Within DFT-r2SCAN, Ca2Pt4CuSb3 [No. 115] is found to have a shortest Pt–Sb distance of 2.55 Å, a shortest Pt–Cu distance of 2.59 Å and a shortest Ca–Cu distance of 3.42 Å.
Hf3Zr3ZnSb2 [No. 189] was studied in DFT-r2SCAN, where its shortest Hf–Zn distance equals 2.66 Å, its shortest Hf–Sb distance equals 2.96 Å and its shortest Zr–Sb distance equals 3.01 Å.
Within DFT-r2SCAN, PtAuSn2 [No. 164] is found to have a shortest Pt–Sn distance of 2.75 Å and a shortest Pt–Au distance of 2.77 Å.
Within DFT-r2SCAN, Y4Mg3Ir2 [P2/m] is found to have a shortest Y–Ir distance of 2.72 Å and a shortest Mg–Ir distance of 2.91 Å.